Simulation summary

r²SCAN+rVV10 predicts that the (-212) facet of InPb5Cs6Br18 in P1 (remark: perhaps lowered by a distortion) has a γ_surf of 0.23 J/m². r2SCAN predicts that the (510) facet of Bi2Sb2SiO8 in Pcca (remark: may be polar) has a γ_surf of 0.58 J/m². r2SCAN predicts that MoAlSi in Pnma has a shear elastic modulus of 107 GPa and a Young modulus of 268 GPa. B3LYP predicts that TaAl17Au18S36 in P-3m1 has a cell volume per atom of 20.5 Å³/atom. r²SCAN+U gives TaScMn2O6 in R3 a bulk elastic modulus of 180 GPa. r²SCAN+rVV10 predicts that the (151) facet of In4Mg3 in Cmmm has a vacuum work function of 3.88 eV. PBEsol gives TiRuO3 in R-3 a shear elastic modulus of 78 GPa and a Young modulus of 211 GPa. r2SCAN predicts that the (102) facet of CdCa3Sr2O6 in Fddd has a γ_surf of 0.81 J/m². r²SCAN+rVV10 predicts that the (0001) facet of La2CsTe3 in P63/mmc has a vacuum work function of 1.38 eV. r2SCAN predicts that Bi3Tl3Au2Ni in P-62m has a bulk elastic modulus of 48 GPa. r2SCAN predicts that the (30-31) facet of AlFe2Ta4 in P6/mmm has a γ_surf of 2.73 J/m². r²SCAN+rVV10 predicts that Au21Ag2Ba4Cs2 in R-3m has a cell volume per atom of 23.7 Å³/atom. r2SCAN predicts that HfTi14Sn4TcO40 in P-1 has a decomposition energy (negative if stable) of 36 meV per atom and a cohesive energy of the solid of 6.35 eV atom⁻¹. r²SCAN+rVV10 gives Ga2Th in P6/mmm (spin-restricted) a calculated energy gap of 0.00 eV. In the lab, Ga2Th (Cc type, tetragonal, I41/amd) shows a band gap of 0 eV (a metal, no gap). r2SCAN gives In31IrSb32 in Cm a cell volume per atom of 35.0 Å³/atom. r2SCAN predicts that the (110) facet of Al2IrFe in Fm-3m has a γ_surf of 1.95 J/m². r2SCAN predicts that Pb2SbF7 in Fmm2 has a cell volume per atom of 16.3 Å³/atom. derived from HSE06, and from the study of self-trapping (r²SCAN+rVV10, with the carrier's self-interaction removed), with any spin-orbit correction predicts that Cs3ScBr6 in R-3c has a calculated separation of the self-trapped hole level from the CBM (any SOC correction included in the gap) of 2.40 eV. r²SCAN+rVV10 gives Zn7Hg8GdPSe8S7 in R3m (remark: the magnetic order is undecided) a maximum local magnetic moment of 6.99 μ_B, a saturation magnetisation μ_0M_s of 0.10 T and a lowest energy among non-FM spin configurations, referenced to FM of -1 meV per magnetic atom. a learned potential (on structures that it relaxed and DFT didn't) predicts that magnesium selenide (MgSe) in Cmc21 (ion: Mg, by: vacancy, directions: 1) has a diffusion barrier of magnesium vacancies along the easiest route, computed with a machine-learning force field (MLFF) of 0.38 eV. r2SCAN gives K2NiF4-type MoSr2O4 a magnetic moment of 0.00 μ_B/atom. r2SCAN gives Zn4Y3Li in Im-3m a magnetic moment of 0.00 μ_B/atom. RPBE predicts that the (010) facet of Os2ThSi in Cmcm has a RPBE E_ads(N2, molecular) of -0.91 eV. r2SCAN gives AgCa15Ge16N32 in I-4 a formation energy per atom of -0.72 eV atom⁻¹. HSE06 predicts that Ca4Ga6O14 in R3m has a calculated energy gap of 4.46 eV. r²SCAN, against HSE06's band edges predicts that the point defect Li_Zn in ordered ZnSn0.5Si0.5N2 in Pc has a dopant acceptor level above the VBM of 0.52 eV and a depth ΔE of the deepest defect level from the closer of Ec and Ev of 0.52 eV. r2SCAN gives Na3SbO3 in I-43m a ρ of 3.74 g/cm3, a decomposition energy (negative if stable) of -51 meV per atom and a cohesive energy of the solid of 3.74 eV atom⁻¹. r2SCAN predicts that Hf4SiN2 in Cmcm has a calculated energy gap of 0.00 eV. r2SCAN predicts that the (010) surface of WMoO6 in Pc has a γ_surf of 0.39 J/m². r²SCAN+rVV10 predicts that Ti4Ge7TcF32 in Pm (remark: the magnetic order is undecided) has a magnetic moment of 0.11 μ_B/atom. r2SCAN gives the (010) surface of Ti3AlGeSi4 in Cmc21 a γ_surf of 1.79 J/m². r2SCAN predicts that the point defect Vac_O^{×} in V4CoLiO8 in R-3m (O-rich conditions) has a defect formation enthalpy ΔHf of 5.38 eV.